| compound | symmetry | case | method | remark | result |
|---|---|---|---|---|---|
| AlCrCu | P4/nmm, #129 | (1 0 1) face, 8.3 Å thick | WC | - | density of states within about 0.2 eV of the Fermi energy 0.620 states/eV per atom |
| AuCu3In | Imma, #74 | (0 0 1) face, 19.1 Å thick | hybrid DFT (HSE06) | - | density of states within about 0.2 eV of the Fermi energy 0.231 states/eV per atom |
| In3Ni7 | C2/m, #12 | (1 0 0) face, 6.5 Å thick | hybrid DFT (HSE06) | - | density of states within about 0.2 eV of the Fermi energy 0.568 states/eV per atom |
| AgCu8Pt3 | - | film with its surfaces parallel to the (001) planes, approximately 13 Å thick, {111} in cubic notation, with nickel replacing the outermost copper | DFT-PBEsol | doubtful: the cells may differ in a second way, such as a distortion that only some of them made, so their differences needn't come from the stated change | density of states within about 0.2 eV of the Fermi energy 0.677 states/eV per atom |
| Ni5Cu | P-6m2 | (11-20) surface, 3.7 Å film | DFT (r2SCAN) | - | density of states within about 0.2 eV of the Fermi energy 0.926 states/eV per atom; spin polarization near EF -63.40 %; largest on-site spin moment 0.911 μ_B |
| RhV2W | P4/mmm, #123 | (1 1 0) face, 8.6 Å thick | r2SCAN+SOC | - | density of states within about 0.2 eV of the Fermi energy 0.931 states/eV per atom |
| Fe3Mn | P6_3/mmc, #194 | (0001) face, 9.7 Å thick | hybrid DFT (HSE06) | doubtful | density of states within about 0.2 eV of the Fermi energy 0.480 states/eV per atom; spin polarization near EF -27.27 % |
| AlCrMn | I4mm, #107 | - | hybrid DFT (HSE06) | - | density of states within about 0.2 eV of the Fermi energy 0.409 states/eV per atom; average Fermi velocity 4.168 10⁵ m/s |
| IrTiV2 | Ama2, #40 | - | MS0 | - | density of states within about 0.2 eV of the Fermi energy 0.733 states/eV per atom |
| MoZn3 | Pm-3m, #221 | - | MS1 | - | density of states within about 0.2 eV of the Fermi energy 0.219 states/eV per atom; average Fermi velocity 5.272 10⁵ m/s |
| Co2Sc2Si | Immm, #71 | (1 0 0) face, 7.5 Å thick | hybrid DFT (HSE06) | - | density of states within about 0.2 eV of the Fermi energy 0.588 states/eV per atom |
| CrHfP | Pnma, #62 | (0 0 1) face, 14.9 Å thick | DFT (LDA) | - | density of states within about 0.2 eV of the Fermi energy 0.849 states/eV per atom; spin polarization near EF 21.68 %; largest on-site spin moment 0.681 μ_B |
| MgRhSb | F-43m, #216 | - | DFT (LDA) | - | density of states within about 0.2 eV of the Fermi energy 0.587 states/eV per atom; average Fermi velocity 7.194 10⁵ m/s |
| Cu2Sn3 | R-3c, #167 | (0001) face, 7.9 Å thick | HISS | doubtful | density of states within about 0.2 eV of the Fermi energy 0.500 states/eV per atom |
| CrNi5 | P-62m | (10-10) surface, 3.7 Å film | hybrid DFT (HSE06) | - | density of states within about 0.2 eV of the Fermi energy 0.188 states/eV per atom; spin polarization near EF 27.52 %; largest on-site spin moment 3.228 μ_B |
| HfS6TaZr | P312, #149 | atomically thin sheet, 2L | HSE06+D3(BJ) | - | density of states within about 0.2 eV of the Fermi energy 0.345 states/eV per atom |